Computed values

Formula  Case  Theory  Restoring force on Mo at 176.58 fs [eV/Å]  Restoring force on Mo at 227.11 fs [eV/Å]
initially clean Mo(100) surface with N at a coverage of 10.1 × 10¹⁴ cm⁻²  recoil ejection of Mo from the surface, kick along the outward normal to Mo, 9 Mo-Mo and 4 Mo-N bonds to the surface, 0.25 Å below the highest atom, 0.79 nm² cell at 0 K, one trajectory at 7.634 eV recoil  r2SCAN molecular dynamics  0.38  0.21